First-principles data

At the PBE0-D3(BJ)//ωB97X-D3(BJ) level, the Hf(CH3)2Cl2···Al(CH3)2Cl product complex formed by gas-phase ligand exchange between Hf(CH3)Cl3 and Al(CH3)3 (singlet) (remark: not checked against measurements) shows an enthalpy at 298 K relative to the separated reactants of -67.7 kJ/mol. At the PW6B95-D3(BJ)//ωB97X-D3(BJ) level, an intermediate complex in the gas-phase oxidative addition reaction of Ru(CH2CHCH2)2 with N2H4 yielding Ru(CH2CHCH2)2(NH2)2 (singlet, with both the old and the new bonds) (remark: not checked against measurements) shows an enthalpy at 298 K relative to the separated reactants of -83.0 kJ/mol. According to r2SCAN-D4//ωB97X-D3(BJ), the reactant adduct of the vapor-phase abstraction step RhH(CO)4 + NH2 → Rh(CO)4 + NH3 (doublet) (remark: not checked against measurements) has an enthalpy at 298 K relative to the separated reactants of -8.7 kJ/mol. At the PBE0-D3(BJ)//ωB97X-D3(BJ) level, the product complex of the gas-phase ligand exchange Hf(N(CH3)2)3Cp + Si2H6 → HfH(N(CH3)2)2Cp + CH3N(CH3)SiH2SiH3 (singlet) (remark: not checked against measurements) shows an enthalpy at 298 K relative to the separated reactants of 3.6 kJ/mol. According to PBE0-D3(BJ)//ωB97X-D3(BJ), the product complex of the gas-phase ligand exchange Ru(acac)2(CO)2 + Al(CH3)3 → Ru(acac)(CH3)(CO)2 + Al(acac)(CH3)2 (singlet; acac: acetylacetonate) (remark: not checked against measurements) has an enthalpy at 298 K relative to the separated reactants of -163.4 kJ/mol. According to PW6B95-D3(BJ)//ωB97X-D3(BJ), the reactant complex of the gas-phase reaction Hf(CH3)2Cp2 + HOSiH2OSiH2OH → Hf(OSiH2OSiH2OH)(CH3)Cp2 + CH4 (singlet; path: direct proton transfer from the second OH; second reactant: a molecular model of a pair of neighbouring silanols; surface modeled: silica) (remark: not checked against measurements) has an enthalpy at 298 K relative to the separated reactants of -32.8 kJ/mol. According to PW6B95-D3(BJ)//ωB97X-D3(BJ), the pre-reaction complex of the gas-phase protolysis In(CH3)3 + CH3CH(CH3)OH → In(CH3CH(CH3)O)(CH3)2 + CH4 (singlet) (remark: not checked against measurements) has an enthalpy at 298 K relative to the separated reactants of -46.6 kJ/mol. According to r2SCAN-D4//ωB97X-D3(BJ), the product-side complex of the gas-phase silylation Ta(N(CH3)2)5 + SiH2Cl2 = Ta(N(CH3)2)4(SiHCl2) + HN(CH3)2 (singlet) (remark: not checked against measurements) has an enthalpy at 298 K relative to the separated reactants of -1.5 kJ/mol. At the PW6B95-D3(BJ)//ωB97X-D3(BJ) level, the reactant complex of the gas-phase ligand exchange Al(CH3)2Cl + Al(N(CH3)2)3 → Al(N(CH3)2)(CH3)Cl + Al(N(CH3)2)2(CH3) (singlet) (remark: not checked against measurements) shows an enthalpy at 298 K relative to the separated reactants of -179.0 kJ/mol. According to ωB97M-V//ωB97X-D3(BJ), the reactant complex of the gas-phase oxidative addition Rh(hfac)(CO) + SiH2Cl2 → Rh(SiH2Cl)(hfac)Cl(CO) (singlet; hfac: hexafluoroacetylacetonate) (remark: not checked against measurements) has an enthalpy at 298 K relative to the separated reactants of -90.8 kJ/mol. According to PW6B95-D3(BJ)//ωB97X-D3(BJ), an intermediate of the gas-phase ligand exchange HfI4 + Ga(CH3)3 → Hf(CH3)I3 + Ga(CH3)2I (singlet, with both the old and the new bonds, off the path) (remark: not checked against measurements) has an enthalpy at 298 K relative to the separated reactants of -50.9 kJ/mol. According to ωB97M-V//ωB97X-D3(BJ), the pre-reaction complex of the gas-phase protolysis InCl3 + CH3SH → In(CH3S)Cl2 + HCl (singlet) (remark: not checked against measurements) has an enthalpy at 298 K relative to the separated reactants of -87.5 kJ/mol. According to ωB97M-V//ωB97X-D3(BJ), the reactant complex of the gas-phase protolysis Ir(acac)(CO)2 + (CH3)2NNH2 → Ir(CH3N(CH3)NH)(CO)2 + Hacac (singlet; Hacac: acetylacetone (enol), acac: acetylacetonate) (remark: not checked against measurements) has an enthalpy at 298 K relative to the separated reactants of -27.3 kJ/mol. According to r2SCAN-D4//ωB97X-D3(BJ), the Ti(CH3)3Br···Al(CH3)2Br product complex formed by gas-phase ligand exchange between Ti(CH3)2Br2 and Al(CH3)3 (singlet) (remark: not checked against measurements) has an enthalpy at 298 K relative to the separated reactants of -37.8 kJ/mol. According to ωB97M-V//ωB97X-D3(BJ), an intermediate in the insertion reaction RhCl3 + GeH2 → Rh(GeH2Cl)Cl2 in the gas phase (singlet, with both the old and the new bonds) (remark: not checked against measurements; a ground state's spin is unsure) has an enthalpy at 298 K relative to the separated reactants of -319.1 kJ/mol. According to r2SCAN-D4//ωB97X-D3(BJ), the post-reactive complex for RhCl3 + SiHCl3 → Rh(SiCl3)Cl2 + HCl (silylation, gas phase) (singlet) (remark: not checked against measurements; a ground state's spin is unsure) has an enthalpy at 298 K relative to the separated reactants of -146.2 kJ/mol. At the PBE0-D3(BJ)//ωB97X-D3(BJ) level, the reactant complex of the gas-phase protolysis Rh(CH3O)2F4 + CH3OH → Rh(CH3O)3F3 + HF (quartet) (remark: not checked against measurements) shows an enthalpy at 298 K relative to the separated reactants of -53.0 kJ/mol. At the ωB97M-V//ωB97X-D3(BJ) level, the reactant-side minimum of Ir(acac)(CO) + PH3 = IrH(acac)(PH2)(CO), a gas-phase oxidative addition (singlet; acac: acetylacetonate) (remark: not checked against measurements) shows an enthalpy at 298 K relative to the separated reactants of -240.4 kJ/mol. According to r2SCAN-D4//ωB97X-D3(BJ), the reactant complex of the gas-phase addition W((CH3)3CN)2(N(CH3)2)2 + CH3OH → W((CH3)3CNH)((CH3)3CN)(N(CH3)2)2(CH3O) (singlet) (remark: not checked against measurements) has an enthalpy at 298 K relative to the separated reactants of -28.1 kJ/mol. At the r2SCAN-D4//ωB97X-D3(BJ) level, the HfH3(CH3O)···SiH3OCH3 product complex formed by gas-phase ligand exchange between HfH2(CH3O)2 and SiH4 (singlet) (remark: not checked against measurements) shows an enthalpy at 298 K relative to the separated reactants of 38.3 kJ/mol. According to PBE0-D3(BJ)//ωB97X-D3(BJ), the product complex of the gas-phase reaction Si(OCH3)3(CH2CH2CH3) + SiCl(OSiH3)3 → SiCl(OCH3)2(CH2CH2CH3) + Si(OCH3)(OSiH3)3 (singlet; second reactant: a molecular model of a chloride; surface modeled: silica) (remark: not checked against measurements) has an enthalpy at 298 K relative to the separated reactants of -45.9 kJ/mol. According to r2SCAN-D4//ωB97X-D3(BJ), the pre-reaction complex of the gas-phase ligand exchange InF3 + BCl3 → InClF2 + BCl2F (singlet) (remark: not checked against measurements) has an enthalpy at 298 K relative to the separated reactants of -42.7 kJ/mol. According to PW6B95-D3(BJ)//ωB97X-D3(BJ), the pre-reaction complex of the gas-phase protolysis Sc(CH3O)Cl2 + CH3OH → Sc(CH3O)2Cl + HCl (singlet) (remark: not checked against measurements) has an enthalpy at 298 K relative to the separated reactants of -116.5 kJ/mol. At the ωB97M-V//ωB97X-D3(BJ) level, the product complex of the gas-phase ligand exchange TiH2CpCl + SiH4 → TiH3Cp + SiH3Cl (singlet) (remark: not checked against measurements) shows an enthalpy at 298 K relative to the separated reactants of 63.1 kJ/mol. At the ωB97M-V//ωB97X-D3(BJ) level, the reactant complex of the gas-phase ligand exchange Al(CH3)F2 + Al(CH3)3 → Al(CH3)2F + Al(CH3)2F (singlet) (remark: not checked against measurements) shows an enthalpy at 298 K relative to the separated reactants of -86.9 kJ/mol. At the PW6B95-D3(BJ)//ωB97X-D3(BJ) level, the reactant-complex minimum on the gas-phase potential energy surface for the oxidative addition Mo(C6H6)(CO)2 + SiH2Cl2 → MoH(SiHCl2)(C6H6)(CO)2 (singlet) (remark: not checked against measurements) shows an enthalpy at 298 K relative to the separated reactants of -75.9 kJ/mol. According to ωB97M-V//ωB97X-D3(BJ), the reactant complex of the gas-phase abstraction Mo((CH3)3CN)2(N(CH3)2)2 + OH → Mo(CH3C(CH2)(CH3)N)((CH3)3CN)(N(CH3)2)2 + H2O (doublet) (remark: not checked against measurements) has an enthalpy at 298 K relative to the separated reactants of -155.5 kJ/mol. According to r2SCAN-D4//ωB97X-D3(BJ), the Ga(CH3)F2···In(CH3)2F product complex formed by gas-phase ligand exchange between GaF3 and In(CH3)3 (singlet) (remark: not checked against measurements) has an enthalpy at 298 K relative to the separated reactants of -268.3 kJ/mol. According to PBE0-D3(BJ)//ωB97X-D3(BJ), an intermediate complex in the gas-phase oxidative addition reaction of RhCl(PF3) with SiHCl3 yielding RhH(SiCl3)Cl(PF3) (triplet, with both the old and the new bonds) (remark: not checked against measurements) has an enthalpy at 298 K relative to the separated reactants of -53.4 kJ/mol. According to ωB97M-V//ωB97X-D3(BJ), the pre-reaction complex of the gas-phase protolysis In(NH2)Cl2 + NH3 → In(NH2)2Cl + HCl (singlet) (remark: not checked against measurements) has an enthalpy at 298 K relative to the separated reactants of -104.4 kJ/mol. According to ωB97M-V//ωB97X-D3(BJ), an intermediate of the gas-phase ligand exchange Ir(hfac)(CO)2 + AlCl3 → IrCl(CO)2 + Al(hfac)Cl2 (singlet, with both the old and the new bonds; hfac: hexafluoroacetylacetonate) (remark: not checked against measurements) has an enthalpy at 298 K relative to the separated reactants of -98.0 kJ/mol. According to r2SCAN-D4//ωB97X-D3(BJ), the reactant complex of the gas-phase reaction Hf(MeCp)2(CH3)2 + SiF(OH)(OSiH3)2 → Hf(OSiF(OSiH3)2)(MeCp)(CH3)2 + MeCpH (singlet; second reactant: a molecular model of a silanol beside a fluoride; surface modeled: silica; MeCpH: 1-methylcyclopentadiene) (remark: not checked against measurements) has an enthalpy at 298 K relative to the separated reactants of -32.6 kJ/mol.